DFT results

Calculations on the breakup of the free negative ion SiH2FBr⁻ into SiH2Br and F⁻ fragments with ωB97M-V//ωB97X-D3(BJ) (remark: not checked against measurements) yield a dissociation energy at 0 K of 3.27 eV. Calculations on the reaction Ta(N(CH3)2)3(NH)* → Ta(HN(CH3)2)(N(CH3)2)2N* on N-terminated ε-TaN(10-11) with optB88-vdW//rev-vdW-DF2 (remark: the same calculation in rev-vdW-DF2 missed its lab check) yield a reaction barrier measured from the adsorbed reactant of 1.37 eV. Calculations on B2 NiAl ((111) top surface, current along [10-1], single crystal with fully diffuse surfaces) with r2SCAN + a Boltzmann size-effect model (remark: not checked against measurements; its bulk resistivity comes from a calculation that missed its lab check) yield a resistivity at 295 K for a film thickness of 5 nm of 13.8 μΩ·cm, a resistivity at 295 K for a film thickness of 10 nm of 9.67 μΩ·cm and a resistivity at 295 K for a film thickness of 20 nm of 7.50 μΩ·cm. Calculations on Hf(NMe2)4 adsorbed on 4H-SiC(0001), with one OH on each top Si atom (coverage 1.02 per nm², reacted: HfC8H25N4 (with H from the surface, on O)) with rev-vdW-DF2//r2SCAN+rVV10 (remark: not checked against measurements; an idealized termination; other products may be lower) yield a reactive chemisorption energy, gas-phase reference (negative = exothermic) of -1.36 eV.